Compound & Symmetry & Case & Theory & Remark & Calculated band gap [eV] \\
\hline
NaLiMgZrSe4 & P2/m & -1% uniaxial strain along [100] & PBEsol & - & 0.42 \\
TaTiSi & P4/nmm & with the lattice vectors of ZrTiSi & r²SCAN & - & 0.00 \\
Bi$_2$SSe$_2$ & C2/m & - & evGW@r2SCAN & - & 0.91 \\
SnReS$_4$ & P3m1 & - & optB86b-vdW & - & 0.00 \\
Nb$_3$Mo$_2$Rh & Cmmm & - & SOGGA & - & 0.00 \\
RbMnP & P4/nmm & - & rev-vdW-DF2+SOC & doubtful: the result may owe much to the strain of another method's geometry & 0.00 \\
NbFe$_2$Au$_8$ & C2/m & with the lattice vectors of NbFe$_2$Pd$_8$ & r²SCAN & - & 0.00 \\
Nb$_2$Rh$_2$GaBi & I$\bar{4}$2d & - & r2SCAN+rVV10 & - & 0.68 \\